## Ti<sub>3</sub>Se (I-4, tetragonal)
r²SCAN results
C<sub>abs</sub>/V of a small sphere in water (400–700 nm): 14 μm²/μm³
C<sub>abs</sub>/V of a small sphere in water (700–1350 nm): 4.2 μm²/μm³